Calculated properties

CaCd2S3 (Cmmm) by WC => computed band gap 0.00 eV
cubic NaBaTiBiO6 (F-43m, #216) by PBEsol => electron effective mass 0.35 electron masses